compound & space group & theory & result \\
\hline
monoclinic InZnCsCl$_4$ & No. 11 & r²SCAN+rVV10 & modulus of elasticity in shear 6.0 GPa; Young's modulus 16.2 GPa; Poisson's ratio (μ) 0.34; density 3.65 g/cm³; bulk modulus of elasticity 16.9 GPa; A^U 2.6 \\
Al$_2$MnO$_4$ spinel & No. 227 & r²SCAN+U & n(Mn 3d) per atom summed over filled states 5.2; DOS-weighted average of E − E$_{VBM}$ over occupied Mn 3d states -1.96 eV; n(Al 3p) per atom summed over filled states 0.7; DOS-weighted average of E − E$_{VBM}$ over occupied Al 3p states -4.91 eV; n(O 2p) per atom summed over filled states 5.2; DOS-weighted average of E − E$_{VBM}$ over occupied O 2p states -3.95 eV \\
tetragonal PaRb$_2$I$_5$Cl & No. 107 & r²SCAN+rVV10 & main component V$_{zz}$ of the EFG tensor at Rb 0.60 ×10²¹ V/m²; (V$_{xx}$ − V$_{yy}$)/V$_{zz}$ at the Rb site 0.20; size of the Rb NMR quadrupolar coupling C$_Q$ 1.92 MHz; highest-frequency Rb NQR line 0.968 MHz; main component V$_{zz}$ of the EFG tensor at Cl 0.69 ×10²¹ V/m²; (V$_{xx}$ − V$_{yy}$)/V$_{zz}$ at the Cl site 0.00 \\
orthorhombic Ni$_8$V$_2$B & No. 71 & r2SCAN & μ_V 0.17 Bohr magnetons \\